Relaxed structures from a DFT study of interstitial O near the interface of Al2O3 on Al0.25Ga0.75N(0001)

They can include metastable forms and reference structures, such as a clean host or a free molecule. Learned potentials proposed many of the starting structures, and made any amorphous part.

A periodic cell (Al71Ga56H4N75O80, charge -1, net moment 1 μB), relaxed in r2SCAN:
286
Lattice="11.4785 0 0 -0.4415 11.47 0 -0.3357 -0.4538 23.5157" pbc="T T T"
N 8.727 2.385 0.115
N 2.529 3.991 0.127
N 10.951 4.781 0.13
N 7.845 5.495 0.053
N 0.804 10.071 0.051
N 0.347 1.674 0.201
N 4.715 6.284 0.21
N 6.922 8.593 0.188
N 6.54 0.163 0.27
N 1.743 7.07 0.288
N 10.048 7.827 0.321
N 3.957 9.326 0.263
N 9.146 10.884 0.274
Ga 7.343 3.701 0.648
Al 5.145 1.443 0.681
Ga 2.173 2.167 0.729
Al 8.313 0.683 0.826
Ga 10.46 2.989 0.771
Ga 4.326 4.451 0.779
Ga 1.222 5.243 0.825
Ga 9.569 5.987 0.821
Ga 6.542 6.763 0.793
Ga 2.564 10.618 0.759
Ga 10.962 11.324 0.804
Al 3.494 7.571 0.862
Ga 0.358 8.34 0.858
Ga 8.676 9.083 0.898
Al 5.676 9.856 0.876
N 5.038 1.369 2.548
N 8.363 0.571 2.649
N 7.403 3.788 2.607
N 2.119 2.171 2.703
N 10.499 2.958 2.719
N 4.305 4.492 2.734
N 6.516 6.813 2.746
N 3.401 7.567 2.745
N 2.537 10.647 2.718
N 10.977 11.351 2.747
N 1.233 5.301 2.773
N 9.614 6.001 2.771
N 0.392 8.292 2.798
N 8.738 9.052 2.814
N 5.675 9.938 2.761
Al 6.543 0.314 3.337
Al 3.414 0.923 3.31
Ga 3.892 9.387 3.349
Ga 0.347 1.69 3.363
Ga 8.705 2.407 3.391
Ga 5.609 3.153 3.356
Ga 2.542 3.97 3.357
Ga 10.941 4.726 3.394
Ga 7.826 5.512 3.365
Ga 4.749 6.28 3.366
Al 1.687 7.042 3.384
Ga 10.072 7.785 3.392
Ga 6.947 8.607 3.409
Ga 0.815 10.098 3.403
Ga 9.196 10.851 3.378
O 6.933 1.951 4.015
N 3.409 0.902 5.248
N 6.514 0.129 5.327
N 0.334 1.721 5.33
N 2.516 3.994 5.315
N 7.803 5.533 5.318
N 4.779 6.345 5.328
N 1.662 7.046 5.285
N 10.033 7.832 5.346
N 3.835 9.396 5.307
N 9.182 10.832 5.347
N 8.88 2.495 5.413
N 5.538 3.311 5.392
N 10.934 4.717 5.359
N 6.993 8.552 5.367
N 0.83 10.126 5.354
Ga 8.301 0.695 5.936
Ga 5.181 1.461 5.908
Ga 2.115 2.196 5.948
Ga 7.398 3.698 5.905
Ga 9.595 6.016 5.928
Al 6.526 6.798 5.915
Ga 3.42 7.603 5.923
Ga 0.343 8.331 5.945
Al 8.735 9.087 5.934
Ga 5.627 9.836 5.94
Al 2.556 10.645 5.927
Ga -0.087 -0.079 5.964
Al 10.556 2.971 5.995
Ga 4.263 4.565 5.951
Ga 1.212 5.272 5.962
N 6.533 6.809 7.809
N 8.756 9.1 7.837
N 2.57 10.615 7.835
N -0.052 -0.046 7.932
N 8.297 0.704 7.91
N 5.161 1.451 7.876
N 2.068 2.235 7.94
N 10.529 2.916 7.907
N 7.439 3.7 7.887
N 4.247 4.528 7.893
N 1.249 5.238 7.948
N 9.616 6.014 7.877
N 3.428 7.637 7.885
N 0.348 8.32 7.899
N 5.585 9.867 7.894
Ga 5.623 3.25 8.436
Ga 4.756 6.32 8.437
Ga 6.508 0.197 8.5
Ga 3.403 0.929 8.52
Al 8.759 2.454 8.461
Al 2.563 3.978 8.505
Ga 10.91 4.731 8.527
Ga 7.837 5.518 8.47
Ga 1.68 7.061 8.519
Ga 10.057 7.795 8.511
Ga 6.968 8.616 8.452
Al 3.854 9.386 8.486
Ga 0.812 10.101 8.54
Ga 9.2 10.887 8.508
Al 0.346 1.69 8.561
N 8.783 2.47 10.357
N 5.604 3.277 10.387
N 2.649 3.982 10.416
N 7.814 5.539 10.427
N 4.771 6.292 10.357
N 6.945 8.698 10.39
N 3.856 9.42 10.386
N 6.465 0.207 10.475
N 3.371 0.892 10.497
N 0.31 1.681 10.513
N 10.878 4.704 10.501
N 1.696 7.034 10.499
N 10.065 7.761 10.464
N 0.855 10.048 10.513
N 9.22 10.884 10.46
Ga 7.408 3.715 10.917
Ga 1.236 5.205 10.905
Ga 5.13 1.518 11.03
Al 4.385 4.568 10.991
Ga 6.509 6.866 10.969
Ga 3.496 7.605 10.99
Ga 8.752 9.11 11.008
Al 5.601 9.911 10.995
Ga 8.284 0.689 11.066
Ga 2.09 2.229 11.078
Al 10.462 2.932 11.051
Al 2.556 10.604 11.123
Ga -0.056 -0.182 11.192
Ga 9.54 6.011 11.181
Ga 0.341 8.261 11.151
H 8.319 0.699 12.601
O 1.17 4.987 12.736
O 6.603 7.334 12.739
O 5.348 9.899 12.739
O 7.342 3.369 12.758
O 4.742 4.764 12.757
O 3.872 7.48 12.796
O 9.071 8.959 12.833
O 4.741 2.024 12.86
O 10.414 2.972 12.881
O 2.598 10.784 12.923
O 1.878 2.419 13.002
O 9.008 6.106 13.017
O -0.24 10.722 12.999
O 0.237 7.875 13.06
Al 5.697 3.39 13.629
Al 8.162 7.643 13.564
Al 0.524 3.554 13.673
Al 5.327 8.283 13.704
Al 8.767 2.847 13.75
Al 3.99 6.028 13.812
Al 0.839 6.372 13.794
Al 4.179 10.726 13.837
Al 3.328 2.167 13.996
Al 10.579 9.19 13.953
Al 1.147 11.158 14.193
O 8.69 1.278 14.63
O -0.362 5.356 14.609
O 2.407 6.167 14.665
O 5.545 0.397 14.824
Al 9.336 5.698 14.802
O 6.97 8.556 14.764
O 4.149 3.542 14.852
O 5.107 6.765 14.926
O 4.25 9.299 14.874
O 3.095 0.698 15.012
O 9.601 7.598 14.994
O 0.439 0.806 15.054
O 6.687 2.909 15.093
O 9.032 3.946 15.059
O 0.757 9.654 15.129
O 9.48 10.19 15.125
Al 10.17 0.443 15.258
Al 7.045 1.085 15.443
O 0.869 3.354 15.406
O 7.527 5.844 15.53
Al 8.007 9.54 15.852
Al 6.514 7.227 16.017
Al 7.501 4.132 16.189
Al -0.111 4.737 16.336
Al 4.509 0.754 16.364
Al 2.357 6.346 16.434
O 7.266 11.006 16.414
Al 0.559 1.923 16.554
Al 4.357 3.861 16.596
Al 4.033 9.025 16.565
O 2.518 8.096 16.734
O 10.313 1.273 16.782
O 9.748 5.691 16.823
Al 0.995 9.113 16.778
O 0.741 6.136 16.892
Al 9.653 7.473 16.911
O 6.151 1.338 17.045
O 7.99 8.164 16.988
O 3.818 2.268 17.143
O 5.937 4.419 17.238
O 5.316 7.943 17.223
O 3.274 5.112 17.292
O 10.813 8.775 17.299
O 3.957 10.658 17.298
O -0.207 3.4 17.545
O 8.493 3.698 17.668
Al 7.162 0.287 17.939
Al 9.616 2.382 17.95
O 1.508 1.308 17.982
O 1.58 9.802 18.358
O 8.489 1.106 18.646
Al 9.084 5.245 18.557
Al 3.279 2.236 18.831
O 9.731 7.128 18.869
Al 5.069 7.573 18.944
Al 10.273 9.183 18.985
Al 1.517 -0.095 19.09
Al 5.895 4.546 19.067
O 5.901 10.698 19.089
O 2.101 3.588 19.198
Al 2.932 5.21 19.25
O 3.748 8.724 19.248
O 8.676 10.011 19.192
Al 4.083 10.563 19.219
O -0.636 10.905 19.164
Al 0.277 3.365 19.335
O 4.649 5.913 19.299
O 1.702 6.552 19.359
Al 9.85 0.381 19.546
O 3.399 0.519 19.462
O 10.563 2.055 19.478
O 4.785 3.193 19.528
O 10.653 4.847 19.467
Al 1.958 8.357 19.524
O 7.537 5.127 19.568
Al -0.169 6.564 19.688
Al 7.106 9.586 19.712
O 6.5 7.993 19.799
O 0.141 8.414 19.939
O 1.573 -0.365 20.996
O 6.721 2.008 21.181
O 0.544 3.528 21.216
O 3.047 5.026 21.177
O 3.977 10.519 21.179
O 9.293 0.51 21.266
O 2.06 8.574 21.344
O 3.383 2.196 21.397
Al 5.224 2.848 21.424
O 5.796 4.683 21.4
Al 3.162 0.366 21.534
O 8.942 3.767 21.458
Al 7.594 5.045 21.511
O 10.823 6.27 21.453
O 7.234 9.663 21.479
O 8.021 6.839 21.598
O 4.821 7.552 21.594
O 10.027 9.166 21.573
Al 0.481 9.497 21.624
Al 8.338 2.03 21.745
Al 10.595 4.454 21.743
Al 2.234 3.548 21.767
Al 6.624 7.985 21.764
Al 4.467 5.805 21.863
Al 3.675 8.918 21.92
Al 9.633 7.44 22.014
Al 8.761 10.37 21.987
H -0.001 1.201 22.695
H 6.23 -0.324 22.761
H 1.376 6.634 22.783
N 3.123 0.417 23.483
N 5.229 2.721 23.5

A periodic cell (Al71Ga56H4N75O80), relaxed in r2SCAN:
286
Lattice="11.4785 0 0 -0.4415 11.47 0 -0.3357 -0.4538 23.5157" pbc="T T T"
N 5.581 3.179 0.038
N 7.855 5.529 0.003
N 8.749 2.382 0.09
N 2.513 3.997 0.095
N 10.944 4.796 0.106
N 0.8 10.09 0.057
N 0.36 1.679 0.192
N 4.713 6.304 0.171
N 6.923 8.596 0.18
N 6.547 0.153 0.281
N 1.736 7.081 0.274
N 10.042 7.85 0.319
N 3.95 9.332 0.253
N 9.115 10.924 0.325
Ga 7.408 3.736 0.562
Al 5.168 1.422 0.654
Ga 2.182 2.177 0.713
Ga 10.478 3.002 0.74
Ga 4.293 4.49 0.701
Ga 1.213 5.255 0.799
Ga 9.571 6.008 0.801
Ga 6.542 6.763 0.764
Al 3.487 7.576 0.839
Ga 0.355 8.353 0.849
Ga 2.561 10.621 0.754
Ga 10.956 11.339 0.806
Al 8.285 0.727 0.865
Ga 8.668 9.096 0.898
Al 5.668 9.837 0.86
N 7.498 3.758 2.505
N 5.153 1.361 2.595
N 2.155 2.166 2.692
N 10.521 2.967 2.696
N 4.29 4.501 2.671
N 6.52 6.789 2.726
N 3.4 7.553 2.73
N 5.66 9.899 2.749
N 2.547 10.665 2.716
N 10.942 11.371 2.75
N 8.229 0.697 2.751
N 1.238 5.302 2.752
N 9.613 6.021 2.755
N 0.394 8.305 2.79
N 8.719 9.094 2.815
Ga 5.677 3.2 2.875
Al 6.493 0.2 3.343
Al 3.441 0.929 3.328
Ga 8.726 2.493 3.346
Ga 2.544 3.97 3.339
Ga 7.831 5.485 3.341
Ga 4.754 6.269 3.349
Ga 3.867 9.362 3.345
Ga 0.365 1.697 3.353
Ga 10.945 4.746 3.374
Al 1.681 7.042 3.373
Ga 10.066 7.809 3.379
Ga 6.947 8.575 3.403
Ga 0.803 10.113 3.395
Ga 9.152 10.899 3.392
O 6.291 3.286 4.592
N 6.503 0.186 5.251
N 3.381 0.865 5.25
N 0.327 1.712 5.314
N 8.835 2.466 5.322
N 2.503 3.979 5.294
N 10.917 4.706 5.34
N 7.831 5.56 5.312
N 4.788 6.299 5.311
N 1.662 7.033 5.274
N 10.035 7.846 5.331
N 3.835 9.382 5.301
N 0.811 10.117 5.342
N 9.159 10.84 5.347
N 6.982 8.552 5.357
N 5.489 3.164 5.806
Ga 8.278 0.691 5.934
Ga 9.615 6.042 5.925
Al 6.529 6.792 5.916
Ga 3.425 7.581 5.919
Ga 0.343 8.323 5.94
Al 8.728 9.085 5.931
Ga 5.632 9.859 5.92
Al 2.53 10.611 5.93
Ga 11.381 -0.086 5.962
Ga 5.114 1.317 6.011
Ga 2.103 2.183 5.953
Al 10.535 2.949 5.957
Ga 7.55 3.766 5.989
Ga 4.218 4.559 5.975
Ga 1.198 5.258 5.956
N 6.532 6.796 7.805
N 8.751 9.092 7.829
N 2.558 10.595 7.833
N -0.06 -0.057 7.924
N 8.282 0.703 7.897
N 5.139 1.391 7.95
N 2.061 2.219 7.937
N 10.511 2.898 7.872
N 7.487 3.705 7.933
N 4.232 4.515 7.908
N 1.243 5.221 7.936
N 9.622 6.014 7.87
N 3.431 7.622 7.874
N 0.347 8.308 7.89
N 5.586 9.864 7.872
Ga 5.635 3.228 8.405
Ga 4.756 6.307 8.444
Ga 6.962 8.607 8.448
Ga 6.511 0.171 8.544
Al 8.77 2.434 8.497
Al 2.554 3.963 8.517
Ga 10.904 4.717 8.518
Ga 7.851 5.532 8.499
Ga 1.679 7.047 8.514
Ga 10.059 7.792 8.514
Al 3.854 9.374 8.482
Ga 0.803 10.085 8.544
Ga 9.192 10.878 8.505
Ga 3.374 0.901 8.558
Al 0.335 1.68 8.554
N 8.787 2.449 10.377
N 5.608 3.265 10.369
N 2.644 3.97 10.42
N 7.814 5.535 10.441
N 4.77 6.284 10.357
N 6.939 8.689 10.384
N 3.855 9.411 10.381
N 6.472 0.193 10.501
N 3.358 0.88 10.519
N 0.304 1.674 10.505
N 10.875 4.691 10.492
N 1.694 7.025 10.49
N 10.063 7.753 10.462
N 0.85 10.038 10.511
N 9.217 10.873 10.452
Ga 7.406 3.704 10.916
Ga 1.233 5.198 10.905
Ga 5.126 1.513 11.03
Al 4.388 4.555 10.983
Ga 6.504 6.859 10.978
Ga 3.494 7.595 10.992
Ga 8.748 9.1 11.008
Al 5.598 9.896 11.007
Ga 8.289 0.67 11.094
Ga 2.08 2.222 11.091
Al 10.464 2.923 11.062
Al 2.55 10.589 11.132
Ga -0.061 -0.191 11.191
Ga 9.542 6.005 11.188
Ga 0.339 8.252 11.152
H 8.343 0.661 12.626
O 4.752 4.764 12.746
O 1.167 4.992 12.734
O 6.599 7.334 12.743
O 5.339 9.889 12.745
O 7.344 3.358 12.755
O 3.868 7.47 12.796
O 9.068 8.957 12.831
O 4.735 2.029 12.856
O 10.416 2.975 12.887
O 2.591 10.771 12.928
O 1.868 2.421 13.007
O 9.008 6.105 13.019
O -0.245 10.727 12.997
O 0.235 7.876 13.056
Al 5.697 3.392 13.622
Al 8.159 7.643 13.568
Al 0.52 3.565 13.681
Al 5.319 8.277 13.71
Al 8.768 2.85 13.753
Al 3.99 6.015 13.812
Al 0.84 6.376 13.793
Al 4.173 10.722 13.84
Al 3.323 2.175 13.995
Al 10.575 9.192 13.954
Al 1.143 11.159 14.193
O 8.689 1.285 14.636
O -0.36 5.353 14.608
O 2.406 6.167 14.666
O 5.546 0.397 14.819
O 4.139 3.564 14.84
Al 9.338 5.701 14.802
O 6.964 8.557 14.765
O 5.103 6.76 14.93
O 4.244 9.297 14.878
O 3.096 0.701 15.007
O 9.605 7.601 14.992
O 0.438 0.805 15.064
O 6.678 2.917 15.092
O 9.03 3.949 15.061
O 0.753 9.654 15.125
O 9.473 10.192 15.125
Al 10.166 0.445 15.265
Al 7.042 1.091 15.439
O 0.869 3.357 15.413
O 7.53 5.852 15.526
Al 7.999 9.546 15.852
Al 6.511 7.229 16.018
Al 7.498 4.14 16.182
Al -0.111 4.743 16.337
Al 4.509 0.758 16.353
Al 2.356 6.354 16.432
O 7.263 11.014 16.416
Al 0.554 1.929 16.554
Al 4.353 3.874 16.583
Al 4.03 9.031 16.567
O 2.515 8.102 16.741
O 10.312 1.275 16.791
O 9.749 5.696 16.821
Al 0.994 9.12 16.775
O 0.742 6.14 16.896
Al 9.651 7.479 16.904
O 6.144 1.347 17.04
O 7.989 8.169 16.986
O 3.813 2.278 17.12
O 5.93 4.437 17.227
O 5.312 7.947 17.226
O 3.271 5.12 17.301
O 10.813 8.78 17.295
O 3.952 10.667 17.299
O -0.214 3.409 17.55
O 8.484 3.707 17.668
Al 7.155 0.298 17.936
Al 9.606 2.389 17.95
O 1.518 1.331 17.993
O 1.575 9.813 18.36
Al 9.079 5.257 18.55
O 8.478 1.117 18.653
Al 3.246 2.234 18.792
O 9.729 7.133 18.864
Al 5.067 7.589 18.947
Al 5.886 4.558 19.047
Al 10.272 9.199 18.97
Al 1.516 -0.084 19.095
O 5.897 10.714 19.092
O 2.095 3.595 19.21
Al 2.921 5.224 19.238
O 8.678 10.023 19.189
Al 4.082 10.576 19.213
O -0.634 10.918 19.159
Al 0.266 3.368 19.333
O 4.644 5.928 19.315
O 3.742 8.737 19.258
O 1.689 6.568 19.36
Al 9.846 0.382 19.541
O 3.396 0.532 19.468
O 10.553 2.06 19.478
O 4.779 3.197 19.509
O 10.641 4.852 19.486
Al 1.947 8.372 19.523
O 7.524 5.145 19.557
Al -0.178 6.579 19.687
Al 7.108 9.61 19.715
O 6.498 8.018 19.799
O 0.123 8.434 19.95
O 1.571 -0.342 21.006
O 6.71 1.998 21.198
O 0.531 3.525 21.209
O 3.036 5.039 21.165
O 3.98 10.535 21.184
O 9.297 0.515 21.264
O 2.049 8.593 21.345
O 3.401 2.208 21.416
Al 5.217 2.854 21.37
O 8.928 3.773 21.441
O 5.791 4.677 21.394
Al 3.171 0.378 21.527
Al 7.593 5.069 21.483
O 10.819 6.291 21.454
O 7.231 9.686 21.488
O 8.025 6.867 21.576
O 4.823 7.571 21.584
O 10.02 9.202 21.61
Al 0.47 9.519 21.622
Al 8.344 2.03 21.716
Al 2.225 3.554 21.729
Al 10.583 4.469 21.707
Al 6.626 8.003 21.748
Al 4.468 5.822 21.816
Al 3.67 8.929 21.903
Al 9.631 7.466 22.008
Al 8.747 10.397 22.021
H 0.016 1.199 22.686
H 6.265 -0.345 22.773
H 1.365 6.65 22.768
N 3.141 0.425 23.499

A periodic cell (Al71Ga56H4N75O80), relaxed in r2SCAN:
286
Lattice="11.4785 0 0 -0.4415 11.47 0 -0.3357 -0.4538 23.5157" pbc="T T T"
N 5.556 3.174 0.034
N 2.498 3.997 0.095
N 10.927 4.793 0.111
N 7.825 5.489 0.067
N 0.782 10.087 0.055
N 0.337 1.68 0.196
N 8.703 2.398 0.154
N 4.698 6.303 0.174
N 6.908 8.589 0.181
N 3.935 9.328 0.246
N 6.53 0.154 0.3
N 1.719 7.079 0.269
N 10.023 7.841 0.328
N 9.098 10.922 0.333
Al 5.156 1.435 0.695
Ga 2.166 2.177 0.711
Ga 7.328 3.716 0.692
Ga 4.285 4.48 0.715
Ga 2.547 10.617 0.748
Ga 10.457 3.005 0.754
Ga 1.198 5.253 0.795
Ga 9.551 5.996 0.811
Ga 6.522 6.76 0.774
Al 3.47 7.574 0.833
Ga 0.339 8.349 0.847
Ga 10.941 11.337 0.808
Al 8.268 0.721 0.89
Ga 8.651 9.092 0.901
Al 5.652 9.831 0.854
N 5.142 1.348 2.626
N 2.14 2.166 2.689
N 10.494 2.967 2.706
N 7.342 3.712 2.708
N 4.246 4.528 2.653
N 1.206 5.307 2.748
N 6.505 6.789 2.735
N 3.377 7.558 2.722
N 5.645 9.878 2.739
N 2.527 10.65 2.706
N 8.221 0.686 2.772
N 9.584 6.005 2.767
N 0.373 8.299 2.787
N 8.707 9.089 2.818
N 10.932 11.368 2.751
Ga 5.524 3.182 3.184
Al 6.484 0.171 3.339
Al 3.417 0.909 3.323
Ga 2.514 3.981 3.327
Ga 4.729 6.281 3.336
Ga 3.852 9.358 3.339
Ga 0.353 1.696 3.351
Ga 8.709 2.477 3.389
Ga 10.928 4.741 3.381
Ga 7.804 5.486 3.358
Al 1.664 7.042 3.367
Ga 10.051 7.803 3.375
Ga 6.936 8.571 3.405
Ga 0.788 10.106 3.393
Ga 9.146 10.892 3.4
N 5.113 3.114 5.075
N 6.507 0.107 5.237
N 3.342 0.808 5.235
N 0.366 1.696 5.31
N 8.962 2.44 5.333
N 2.485 3.984 5.286
N 7.846 5.572 5.321
N 4.794 6.321 5.304
N 1.66 7.033 5.271
N 10.038 7.853 5.329
N 3.827 9.367 5.295
N 0.801 10.101 5.341
O 6.512 2.759 5.384
N 10.925 4.713 5.351
N 6.993 8.537 5.358
N 9.162 10.838 5.352
Ga 8.268 0.696 5.921
Ga 5.103 1.301 5.894
Ga 2.132 2.172 5.934
Ga 4.225 4.566 5.907
Ga 9.644 6.067 5.93
Al 6.533 6.794 5.921
Ga 3.422 7.579 5.914
Ga 0.344 8.321 5.939
Al 8.73 9.089 5.931
Ga 5.629 9.826 5.912
Al 2.519 10.585 5.926
Ga 11.385 -0.089 5.958
Al 10.617 2.939 5.968
Ga 1.206 5.265 5.954
Ga 7.807 3.82 6.052
N 5.17 1.443 7.831
N 4.292 4.5 7.834
N 6.55 6.804 7.809
N 8.763 9.097 7.831
N 2.575 10.596 7.829
N -0.046 -0.052 7.923
N 8.296 0.714 7.889
N 2.085 2.224 7.922
N 10.542 2.904 7.883
N 7.52 3.728 7.947
N 1.271 5.225 7.934
N 9.643 6.021 7.875
N 3.444 7.618 7.87
N 0.361 8.312 7.891
N 5.592 9.867 7.866
Ga 5.67 3.233 8.402
Ga 4.775 6.304 8.425
Ga 6.973 8.62 8.449
Ga 6.515 0.19 8.493
Ga 3.41 0.915 8.512
Al 8.798 2.433 8.503
Al 2.592 3.964 8.484
Ga 10.929 4.723 8.524
Ga 7.872 5.559 8.519
Ga 1.692 7.052 8.515
Ga 10.074 7.803 8.52
Al 3.865 9.373 8.476
Ga 0.817 10.092 8.542
Ga 9.204 10.886 8.499
Al 0.363 1.681 8.554
N 4.784 6.281 10.341
N 8.805 2.452 10.38
N 5.628 3.27 10.352
N 2.673 3.978 10.394
N 6.951 8.697 10.384
N 3.866 9.412 10.373
N 9.228 10.881 10.449
N 6.471 0.204 10.457
N 3.386 0.888 10.482
N 0.326 1.678 10.503
N 10.892 4.697 10.495
N 7.831 5.545 10.452
N 1.707 7.029 10.489
N 10.077 7.761 10.466
N 0.864 10.044 10.508
Ga 7.426 3.711 10.917
Ga 1.255 5.199 10.899
Ga 5.142 1.518 11.021
Al 4.407 4.558 10.98
Ga 6.514 6.868 10.976
Ga 3.508 7.597 10.981
Ga 8.76 9.108 11.009
Al 5.606 9.908 10.992
Ga 8.29 0.67 11.079
Ga 2.106 2.227 11.072
Al 10.484 2.926 11.063
Al 2.567 10.598 11.116
Ga -0.047 -0.186 11.189
Ga 9.562 6.013 11.198
Ga 0.355 8.258 11.154
H 8.294 0.64 12.612
O 4.764 4.766 12.742
O 1.183 4.992 12.729
O 6.61 7.34 12.74
O 5.349 9.902 12.732
O 4.746 2.033 12.843
O 7.352 3.362 12.752
O 3.885 7.474 12.784
O 9.078 8.959 12.832
O 10.425 2.974 12.886
O 2.602 10.787 12.912
O 1.884 2.426 12.991
O 9.017 6.108 13.023
O -0.236 10.727 12.994
O 0.245 7.876 13.056
Al 5.706 3.392 13.624
Al 8.168 7.646 13.57
Al 0.531 3.566 13.679
Al 5.331 8.288 13.704
Al 8.775 2.854 13.754
Al 4.002 6.024 13.805
Al 0.849 6.374 13.791
Al 4.18 10.73 13.832
Al 3.333 2.173 13.986
Al 10.584 9.194 13.956
Al 1.149 11.164 14.19
O 8.693 1.283 14.621
O -0.353 5.349 14.6
O 2.418 6.171 14.658
O 5.548 0.405 14.814
O 4.151 3.555 14.837
Al 9.345 5.703 14.807
O 6.972 8.562 14.763
O 5.111 6.769 14.924
O 4.252 9.304 14.869
O 3.1 0.7 14.999
O 9.61 7.603 14.994
O 0.442 0.809 15.057
O 6.69 2.916 15.088
O 9.034 3.952 15.062
O 0.755 9.657 15.125
O 9.48 10.196 15.123
Al 10.171 0.449 15.258
Al 7.048 1.09 15.437
O 0.879 3.359 15.41
O 7.531 5.853 15.53
Al 8.007 9.549 15.851
Al 6.515 7.235 16.018
Al 7.499 4.141 16.185
Al -0.105 4.745 16.336
Al 4.511 0.761 16.354
Al 2.361 6.359 16.425
O 7.267 11.016 16.413
Al 0.557 1.932 16.554
Al 4.35 3.872 16.584
Al 4.033 9.034 16.56
O 2.518 8.108 16.734
O 10.311 1.285 16.78
O 9.753 5.695 16.82
Al 0.992 9.119 16.775
O 0.743 6.153 16.875
Al 9.652 7.477 16.911
O 6.147 1.346 17.038
O 7.991 8.173 16.986
O 3.812 2.277 17.125
O 5.929 4.43 17.229
O 5.312 7.949 17.225
O 3.267 5.12 17.295
O 10.809 8.784 17.301
O 3.95 10.667 17.296
O -0.209 3.413 17.55
O 8.485 3.706 17.668
Al 7.155 0.296 17.936
O 1.512 1.325 17.99
Al 9.606 2.387 17.951
O 1.565 9.811 18.364
Al 9.071 5.252 18.556
O 8.479 1.114 18.653
Al 3.256 2.237 18.804
O 9.719 7.126 18.864
Al 5.062 7.585 18.947
Al 10.266 9.211 18.975
Al 1.511 -0.082 19.099
Al 5.882 4.548 19.053
O 5.893 10.71 19.089
O 2.093 3.594 19.209
Al 2.913 5.224 19.239
O 8.67 10.026 19.204
Al 4.076 10.574 19.215
O -0.643 10.926 19.175
Al 0.264 3.37 19.335
O 4.639 5.923 19.311
O 3.736 8.734 19.258
O 1.676 6.567 19.356
O 3.39 0.53 19.467
O 10.551 2.063 19.479
O 4.777 3.192 19.521
O 10.632 4.849 19.491
Al 1.938 8.371 19.524
Al 9.836 0.394 19.565
O 7.519 5.128 19.571
Al -0.191 6.579 19.696
Al 7.099 9.605 19.721
O 6.496 8.009 19.8
O 0.11 8.435 19.955
O 1.567 -0.345 21.012
O 6.695 1.986 21.213
O 0.523 3.528 21.21
O 3.025 5.04 21.164
O 3.972 10.533 21.185
O 9.278 0.526 21.292
O 2.038 8.59 21.343
O 3.387 2.205 21.418
Al 5.208 2.848 21.407
O 5.778 4.673 21.41
Al 3.165 0.377 21.539
O 8.913 3.762 21.467
Al 7.573 5.042 21.511
O 10.802 6.288 21.458
O 7.218 9.677 21.493
O 8.003 6.837 21.605
O 4.812 7.566 21.58
O 9.999 9.194 21.617
Al 0.457 9.516 21.623
Al 2.216 3.554 21.734
Al 10.57 4.463 21.712
Al 8.312 2.033 21.771
Al 4.454 5.819 21.825
Al 6.612 7.991 21.752
Al 3.659 8.926 21.899
Al 9.611 7.457 22.016
Al 8.729 10.395 22.03
H -0.009 1.204 22.69
H 6.245 -0.328 22.791
H 1.347 6.647 22.764
N 3.133 0.425 23.511
